Task: estimate the rev-vdW-DF2//r²SCAN+rVV10 result for the reaction O-H* + hexyne → O-(hexyne·H)* (hexyne = 3-hexyne) on hydroxylated monoclinic ZrO2(-111), with 4.5 bridging OH per nm² (1.33 nm² cell) (remark: r2SCAN+rVV10 missed its lab check on barriers; a lower path may exist).
Answer: energy barrier with respect to the adsorbed state 1.10 eV and ETS relative to the separated reactants 0.43 eV

Q: What does optB88-vdW//r²SCAN+rVV10 give for the reaction F* + RuO4 → RuO4F* (bound by one of its O in the place of that F) on a-SiO2 with 4.1 F/nm² (1.45 nm² cell) (remark: r2SCAN+rVV10 missed its lab check on barriers; one patch of a glass that a learned potential made; the saddle may be that of another motion; the slab has a lower form)?
A: The energy barrier with respect to the adsorbed state is 1.56 eV and the ETS relative to the separated reactants is 0.96 eV.

Q: What does ωB97M-V//r²SCAN+rVV10 give for the reaction C3H9Si* + H2 → C3H10Si + H* at a full inhibitor layer of (dimethylamino)trimethylsilane (bound by SiMe3(NMe2) + H* → SiC3H9* + C2H7N; 2.7 per nm²) on non-crystalline Al2O3 with 7.2 surface OH groups per square nanometer (1.11 nm² cell) (remark: r2SCAN+rVV10 missed its lab check on layers' densities and losses; one patch of a glass that a learned potential made; the slab has a lower form)?
A: The energy barrier with respect to the adsorbed state is 2.43 eV, the ETS relative to the separated reactants is 2.31 eV, the energy of the adsorbed products relative to the separated reactants is 1.07 eV, the ΔE, separated reactants → separated products is 1.66 eV, the reaction energy including product desorption, relative to the separated reactants, with the surface annealed is 1.51 eV and the ΔE_des (gaseous product) is 0.60 eV.

Task: estimate the HSE06-D3(BJ)//r²SCAN+rVV10 result for the ligand transfer F* + AlCl(CH3)2 → Cl* + AlF(CH3)2, which hands Cl to a top Zr atom (originally bonded to 6 F; already with 1 Cl in place of as many F) on β-ZrF4(100) (1.54 nm² cell) (remark: r2SCAN+rVV10 missed its lab check on barriers; a higher saddle may lie on the way; a lower path may exist).
Answer: reaction barrier with respect to the adsorbed reactant 0.64 eV, transition state energy with respect to the separated reactants -1.06 eV, Ea,rev (from the adsorbed products) 0.54 eV and highest overall barrier between any state and a later state, with the desorption step counted 2.12 eV

Task: estimate the RPBE//r²SCAN+rVV10 result for the reaction AsH3(g) + Cl* → AsH2* + HCl(g) (exchange with a surface group; the two bonds swap partners) at a surface Ge atom next to Ge on Cl-covered Si(001)-2×1 (2.36 nm² cell) (remark: not checked against measurements).
Answer: activation energy with respect to the adsorbed reactant 1.57 eV, ETS relative to separated reactants 1.64 eV and activation energy of the reverse reaction starting from the adsorbed products 0.57 eV

Q: What does r²SCAN+rVV10 give for the reaction SiH2Cl2(g) → SiHCl2* + H* (dissociative adsorption) at two top atoms that surface each other across a trough (bare Si and bare Si) on Si(110) with H termination away from the reaction site (1.25 nm² cell) (remark: this method missed its lab check on barriers; a barrierless path may exist)?
A: The activation energy with respect to the adsorbed reactant is 0.06 eV, the ETS relative to separated reactants is -0.22 eV, the reverse barrier height Eb,rev is 2.11 eV and the overall energy barrier (largest rise from any state to a later one) is 0.06 eV.

Q: What does RPBE//r²SCAN+rVV10 give for the reaction BuSH → C4H9S* + H* (by C-H scission; BuSH = butanethiol) on bare Pt(111) (1.07 nm² cell) (remark: r2SCAN+rVV10 missed its lab check on barriers; its electronic state is in doubt)?
A: The energy barrier with respect to the adsorbed state is 1.18 eV and the ETS relative to the separated reactants is 0.85 eV.

Task: estimate the r²SCAN+rVV10 result for the etch step *WO2 + *F → WO2F(g) (the W is an adatom, and takes F from the terrace) on W(110) whose terrace holds 0.9 F atoms per nm² (1.13 nm² cell) (remark: not checked against measurements; a higher saddle may lie on the way).
Answer: ΔE‡ 0.91 eV and Ea,rev (from the adsorbed products) 1.06 eV

Q: What does r²SCAN+rVV10 give for the reaction GaCl3(g) → GaCl2* + Cl* (dissociative adsorption) at the two atoms of one dimer (bare Ge and bare Ge) on otherwise Cl-covered Ge(001) with a (2×1) reconstruction (2.56 nm² cell) (remark: this method missed its lab check on barriers; a higher saddle may lie on the way; a lower path may exist; the saddle covers only a later part of the step)?
A: The forward barrier from the beginning of the reaction path is 0.04 eV, the ETS relative to separated reactants is -1.65 eV and the reverse barrier height Eb,rev is 0.09 eV.

Q: What does optB88-vdW//r²SCAN+rVV10 give for the reaction N-[C4H8O]* + Ru(EtCp)(dmpd) → N-Ru(EtCp)* + [C4H8O]dmpd* (Ru(EtCp)(dmpd) = (2,4-dimethylpentadienyl)(ethylcyclopentadienyl)ruthenium) at a full inhibitor layer of butanal (bound by butanal → C4H8O*; 0.9 per nm²) on amorphous Si3N4 with 4.3 NH2 and 4.3 NH per nm² (1.16 nm² cell) (remark: not checked against measurements; crowded by its periodic images; from a constrained structure, not a true saddle; its edge-sharing tetrahedra may be unusually reactive; one patch of a glass that a learned potential made; the slab has a lower form)?
A: The energy barrier with respect to the adsorbed state is 6.37 eV.

Task: estimate the optB88-vdW//r²SCAN+rVV10 result for the reaction Ru(chd)(CO)3 → Ru(chd)(CO)2* + CO (Ru(chd)(CO)3 = tricarbonyl(1,3-cyclohexadiene)ruthenium) on non-crystalline HfO2 with 6.7 surface OH groups per square nanometer (1.19 nm² cell) (remark: r2SCAN+rVV10 missed its lab check on barriers; one patch of a glass that a learned potential made).
Answer: energy barrier with respect to the adsorbed state 1.39 eV and ETS relative to the separated reactants 0.25 eV

Task: estimate the rev-vdW-DF2//r²SCAN+rVV10 result for the ligand transfer O* + SOCl2 → O-SOCl* + Cl*, which hands Cl to a top Mo atom (originally bonded to 6 O) on bare (010) surface of α-MoO3 (1.29 nm² cell) (remark: not checked against measurements; a lower path may exist; the slab may be too thin).
Answer: reaction barrier with respect to the adsorbed reactant 1.76 eV, transition state energy with respect to the separated reactants 1.55 eV, transition-state energy relative to the final state, ETS − EFS 0.25 eV and overall barrier (largest rise from any state to a later one) 1.76 eV

Q: What does r²SCAN+rVV10 give for the reaction O-H* + RuCp2 → O-Ru(C5H5)* + CpH (RuCp2 = bis(cyclopentadienyl)ruthenium) on TiN(111) terminated by a full O overlayer where the next N plane would sit, with one H per three O (0.93 nm² cell) (remark: this method missed its lab check on barriers; the path was followed in a higher electronic state)?
A: The energy barrier with respect to the adsorbed state is 2.40 eV and the ETS relative to the separated reactants is 1.44 eV.

Task: estimate the RPBE//r²SCAN+rVV10 result for the reaction GeH4(g) → GeH3* + H* (dissociative adsorption) at the two atoms of one dimer (bare Si and bare Si) on clean Si(001)-(2×1) with a single subsurface P dopant atom just under the site (2.36 nm² cell) (remark: r2SCAN+rVV10 missed its lab check on barriers).
Answer: activation energy with respect to the adsorbed reactant 0.35 eV, ETS relative to separated reactants 0.38 eV and reverse barrier height Eb,rev 2.20 eV

Q: What does ωB97M-V//r²SCAN+rVV10 give for the reaction SiHCl3(g) → SiHCl2* + Cl* (dissociative adsorption; SiHCl2 goes to the C atom and Cl to the Si atom) at an atom of a step's edge and a top atom bonded to it (bare Si and bare C) on H-covered 4H-SiC(000-1) with bilayer steps, apart from the reacting sites (2.62 nm² cell) (remark: r2SCAN+rVV10 missed its lab check on barriers)?
A: The activation energy with respect to the adsorbed reactant is 0.00 eV, the ETS relative to separated reactants is -0.60 eV, the reverse barrier height Eb,rev is 3.01 eV and the overall energy barrier (largest rise from any state to a later one) is 0.00 eV.

Task: estimate the r²SCAN+rVV10 result for the reaction O-H* + O-Ti(NMe2)3* → (O)2Ti(NMe2)2* + HNMe2 (later ligand exchange; following O-H* + Ti(NMe2)4 → O-Ti(NMe2)3* + HNMe2; the grafted Ti is bonded to one O of the surface) on hydroxylated anatase TiO2(001), with 4.7 terminal OH per nm² (1.28 nm² cell) (remark: this method missed its lab check on barriers; may be largely strain).
Answer: activation barrier from an intermediate 0.06 eV, activation energy of the reverse reaction starting from the adsorbed products 0.37 eV and energetic span δE, max(Ej − Ei) with state j after state i, desorption included 0.34 eV

Task: estimate the ωB97M-V//r²SCAN+rVV10 result for the reaction O-H* + O-AlCl2* → (O)2AlCl* + HCl (later ligand exchange; following O-H* + AlCl3 → O-AlCl2* + HCl; the grafted Al is bonded to one O and one OH of the surface) on non-crystalline InGaZnO4 with 6.9 surface OH per nm² (1.16 nm² cell) (remark: r2SCAN+rVV10 missed its lab check on barriers; may be largely strain; one patch of a glass that a learned potential made; the products lie above the transition state; the saddle covers only part of the step).
Answer: forward reaction barrier, Ea,fwd 1.04 eV

Task: estimate the HSE06-D3(BJ)//r²SCAN+rVV10 result for the etch step *AlBr + HBr(g) → *AlBr-Br + H (on 1 N) (HBr splitting its H-Br bond; once the site has reacted with 1 HBr) on bare AlN(10-10) (0.93 nm² cell) (remark: not checked against measurements; a barrierless path may exist).
Answer: activation barrier (from an intermediate) 0.24 eV and TS energy relative to isolated reactants -0.83 eV

Task: estimate the r²SCAN on r²SCAN+rVV10 geometries result for the reaction P-O + H2O → P-OH + H-O of one molecule with one P-O bond in PSG with a cation fraction P/(P + Si) of 1/9 (model Si32P4O74) (at the bond with the lowest transition state found) (remark: barely checked against measurements; the glass is a bond-switching model; probably about 0.2 eV too low, to judge by coupled cluster on molecules; a higher saddle may lie on the way; the H passes by way of another atom).
Answer: activation barrier ΔE‡ referenced to the molecule's most stable precursor state at the bond 1.28 eV

Q: What does ωB97M-V//r²SCAN+rVV10 give for the ligand transfer O* + SF4 → O-SF3* + F*, which hands F to a top In atom (originally bonded to 5 O) on clean In2O3(111) surface of the bixbyite phase (1.78 nm² cell) (remark: not checked against measurements; a lower path may exist; the ligand ends on another atom)?
A: The reaction barrier with respect to the adsorbed reactant is 0.12 eV, the transition state energy with respect to the separated reactants is -0.74 eV and the overall barrier (largest rise from any state to a later one) is 0.12 eV.

Q: What does HSE06-D3(BJ)//r²SCAN+rVV10 give for the reaction Ru(PhEt)(Et-chd·H)* + H2 → Ru(Et-chd·H)(H2)* + PhEt on Cu2O(100) with 5.6 bridging OH per nm² (a model of copper's native oxide), carrying the product of O-H* + Ru(PhEt)(Et-chd) → O-Ru(PhEt)(Et-chd·H)* (1.43 nm² cell) (remark: not checked against measurements; a lower path may exist; from a constrained structure, not a true saddle)?
A: The energy barrier with respect to the adsorbed state is 0.89 eV and the ETS relative to the separated reactants is 0.76 eV.